DFT results

rVV10 predicts that Sn-site Si (site 1 of 2) in SnS<sub>2</sub> (R-3m, no. 166) (1 in 12) has a substitution energy of 0.2 eV.